PtNbSi(010) surface (space group #62), 7.6 Å thick layer
functional: r2SCAN+SOC
electronic DOS in a window of about ±0.2 eV centered on the Fermi energy: 0.797 states/eV per atom

InMgBr3(001) surface (space group #62), 15.1 Å thick layer
functional: HSE06@PBE
theoretical E_g (direct): 2.920 eV